Calculated properties

r²SCAN+D3(BJ)-ATM gives Ag2 Ge1 Mg1 S4 [I-4] an E_f of -0.71 eV/atom. HSE06 predicts that Hf2 Ru1 [P4/mmm] (remark: doubtful: it includes the strain energy of another functional's geometry) has an E_f of -0.60 eV/atom. SevenNet-l3i5 (machine-learned potential) gives Cl4 Ga1 Se1 Ta1 [C2] (remark: doubtful: it relaxed to a cell whose proportions differ from the given one's by over 8%) an E_f of -1.06 eV/atom. AM05+SOC predicts that Cd1 Cu1 Zr1 [P-6m2] has an E_f of -0.08 eV/atom. HSE06 predicts that Nb4Ge3Sn [Pm] has an E_f of -0.01 eV/atom. HSE06 gives Mo1 Nb2 Ti1 [F-43m] an E_f of 0.04 eV/atom. r2SCAN gives ZrGaTl2 [I4/mmm] an E_f of -0.06 eV/atom. PET-OMat-S (machine-learned potential) gives Pt1 Rh1 Ti2 Zn2 [P-6m2] an E_f of -0.58 eV/atom. rVV10 gives PbSTe [P63mc] an E_f of -0.09 eV/atom. HSE06 gives B2 Ta1 Ti1 [Amm2] an E_f of -0.97 eV/atom. PET-OMAD-S (machine-learned potential) predicts that CaAl2Se3S [Ccc2] has an E_f of -1.24 eV/atom. PBEsol gives lithium aluminum disulfide [P63/mmc] an E_f of -1.09 eV/atom. r2SCAN gives Br1 Sc1 Te1 [C2/m] (remark: doubtful: it includes the strain energy of another functional's geometry) an E_f of -1.63 eV/atom. PBEsol gives Br1 Cl1 I2 Mg1 Na2 [Immm] an E_f of -1.48 eV/atom. r2SCAN gives Sn1 Zr2 [I4/mmm] an E_f of -0.47 eV/atom. r2SCAN predicts that C1 Cu2 Sc2 [R-3m] has an E_f of -0.24 eV/atom. PBEsol gives magnesium orthogermanate [Imma] an E_f of -2.37 eV/atom. WC predicts that Ta2WMoC4 [Pmm2] (remark: doubtful: it includes the strain energy of another functional's geometry) has an E_f of -0.23 eV/atom. HSE06 predicts that Ge1 Li2 S2 Se2 Sr1 [C2] has an E_f of -1.32 eV/atom. r2SCAN predicts that Al1 Re1 Si1 [P4/nmm] has an E_f of -0.53 eV/atom. optB88-vdW predicts that ordered HfSe0.75S1.25 [P3m1] has an E_f of -1.72 eV/atom. r²SCAN+rVV10 gives TiTaRe2Mo4 [R-3m] (remark: doubtful: it includes the strain energy of another functional's geometry) an E_f of -0.19 eV/atom. r2SCAN predicts that ZnCd4Se5 [R3m] has an E_f of -0.76 eV/atom. Experimentally, OsSi2 (Cmce) has a formation enthalpy of -114.7 kJ/mol. PBEsol gives osmium disilicide [P4/mmm] an E_f of -0.27 eV/atom. PBEsol predicts that As4 Mg1 O8 [P-1] has an E_f of -1.33 eV/atom. HSE06 predicts that Cs2 Hg3 S8 Ti2 [P-1] has an E_f of -1.00 eV/atom. PBEsol gives Ir1 Pt1 Zn1 Zr1 [I-4m2] an E_f of -0.78 eV/atom. optB88-vdW predicts that Pd5 Sn7 [I4mm] (remark: doubtful: it includes the strain energy of another functional's geometry) has an E_f of -0.22 eV/atom. AM05 predicts that Ag2 Mg1 Sr3 [P4/mmm] has an E_f of -0.13 eV/atom. LAK predicts that Hf1 Se2 Ta1 Te2 [P2/m] (remark: doubtful: it includes the strain energy of another functional's geometry) has an E_f of -0.82 eV/atom. rVV10 gives Ag2 I6 Te1 [P-31m] an E_f of -0.50 eV/atom. r²SCAN+rVV10 gives Al1 Hf1 Ir2 Y1 [I-4m2] an E_f of -0.91 eV/atom.